Simulation summary

When the saddle point for the gas-phase SiH₂Cl₂ + H₂ → SiH₃Cl + HCl protonolysis reaction (via the spin-singlet route) is calculated with ωB97X-D3(BJ), the breaking Si–Cl bond length is 2.44 Å, the Mayer bond order of the scissile silicon–chlorine bond is 0.62, the breaking H–H bond length is 0.91 Å, the H-H Mayer bond order (breaking bond) is 0.46, the r_Si–H (forming bond) is 1.68 Å and the MBO of the forming Si–H bond is 0.43. When the saddle point for the gas-phase SiH₂ClNH₂ + NH₃ → SiH₂(NH₂)₂ + HCl protonolysis reaction (via the spin-singlet route) is calculated with ωB97X-D3(BJ), the breaking Si–Cl bond length is 2.95 Å, the Mayer bond order of the scissile silicon–chlorine bond is 0.25, the breaking H–N bond length is 1.08 Å, the Mayer bond order of the scissile hydrogen–nitrogen bond is 0.77, the r_Si–N (forming bond) is 1.86 Å and the MBO of the forming Si–N bond is 0.78. When TS(CrO₂Cl₂ + SiH₂Cl₂ → CrO(SiH₂ClO)Cl₃, gas-phase addition) (via the spin-singlet route) is calculated with ωB97X-D3(BJ), the breaking Si–Cl bond length is 2.30 Å, the Mayer bond order of the scissile silicon–chlorine bond is 0.73, the r_Cr–Cl (forming bond) is 2.94 Å, the MBO of the forming Cr–Cl bond is 0.34, the r_Si–O (forming bond) is 1.84 Å and the MBO of the forming Si–O bond is 0.61. We ran ωB97X-D3(BJ) on the transition state for the gas-phase ligand-exchange reaction YCl₃ + SiH₂I₂ → YCl₂I + SiH₂ClI (via the spin-singlet route) and found that its r_Si–Cl (forming bond) is 2.37 Å and its MBO of the forming Si–Cl bond is 0.62.